DFT results

## tetragonal LiInO<sub>2</sub> (space group I4<sub>1</sub>/amd, #141), under uniaxial strain of -2% in the [001] direction
DFT-PBE results
remark: without LO-TO splitting
top optical phonon: 514 cm-1

## orthorhombic MnGeO<sub>4</sub> (space group Cmmm, #65)
DFT-r2SCAN results
remark: not the ground state
theoretical band gap: 0.67 eV